crystal, symmetry, case, method, result
BaSc2Pt2, I4/mmm, "Ti substituting for Sc, 1 in 10", r2SCAN meta-GGA, a-axis length 4.542 Å; c 11.70 Å; ⟨d⟩ from the doped site to its 4 NNs 2.619 Å; volume change per atom -1.093 %
CsRb3Sn2Zn2, Pm, "substitutional aluminum on the zinc site (AlZn), 1 in every 8 substituted", r2SCAN meta-GGA, a-axis length 6.812 Å; lattice parameter b 6.722 Å; c 7.498 Å; ⟨d⟩ from the doped site to its 2 NNs 2.640 Å; volume change per atom -0.096 %
Cl2Fr3H, P3m1, -, HSE06 hybrid DFT, a-axis length 9.877 Å; c 12.19 Å
HfNbO8Ti2, Immm, -, r2SCAN meta-GGA, a-axis length 6.160 Å; lattice parameter b 6.636 Å; c 6.673 Å
BaCl2O8, Fddd, "substitutional phosphorus on the oxygen site (PO) (2-fold site), 1 in every 32 substituted", r2SCAN meta-GGA, a-axis length 7.464 Å; lattice parameter b 11.91 Å; c 14.27 Å; avg. dopant–NN distance 2.025 Å; volume change per atom 3.359 %
GePdS2Se, C2/m, -, r2SCAN+rVV10, a-axis length 14.32 Å; lattice parameter b 3.502 Å; c 9.364 Å
blue gold (AuIn2), -, "substitutional magnesium on the indium site (MgIn), 1 in every 16 substituted", r2SCAN meta-GGA, a-axis length 6.546 Å; ⟨d⟩ from the doped site to its 4 NNs 2.801 Å; volume change per atom -1.234 %
Ge3Si, Pmmn, -, HSE06 hybrid DFT, a-axis length 3.975 Å; lattice parameter b 7.949 Å; c 5.605 Å
Ag3Te4V, P-43m, "substitutional platinum on the silver site (Pt_Ag), 1 in every 12 substituted", r2SCAN meta-GGA, a-axis length 6.374 Å; ⟨d⟩ from the doped site to its 4 NNs 2.599 Å; volume change per atom -1.617 %
PtSi3Y2, P6/mmm, "substitutional copper on the platinum site (CuPt), 1 in every 4 substituted", r2SCAN meta-GGA, a-axis length 8.070 Å; c 4.111 Å; ⟨d⟩ from the doped site to its 3 NNs 2.291 Å; volume change per atom -0.868 %
Hf6TiN7, R-3, -, r2SCAN meta-GGA, a-axis length 8.404 Å; c 7.790 Å
SrZnAsF, -, "(100) film, about 8 Å thick", DFT (PBEsol), a-axis length 4.075 Å; lattice parameter b 9.023 Å; mean nearest-neighbour distance 2.420 Å; geometric thickness (center to center of the outermost atoms) 6.375 Å
S7SeSn3Ti, R3m, "substitutional chlorine on the sulfur site (ClS) (site 3 of 3), 1 in every 14 substituted", r2SCAN meta-GGA, a-axis length 7.484 Å; c 17.52 Å; ⟨d⟩ from the doped site to its 3 NNs 2.765 Å; volume change per atom 1.110 %
NbO6Pb2Zr, R3m, -, r2SCAN meta-GGA, a-axis length 5.815 Å; c 14.43 Å
Cs3PoSe, P-6, "substitutional arsenic on the polonium site (AsPo) (site 2 of 2), 1 in every 6 substituted", r2SCAN meta-GGA, a-axis length 9.743 Å; c 6.092 Å; ⟨d⟩ from the doped site to its 9 NNs 3.936 Å; volume change per atom -1.418 %
Cu3Au-type Ir3Sc, -, -, r2SCAN meta-GGA, a-axis length 3.927 Å; density 17.05 g/cm³; mean nearest-neighbour distance 2.777 Å; avg. distance from Sc to its 12 NNs 2.777 Å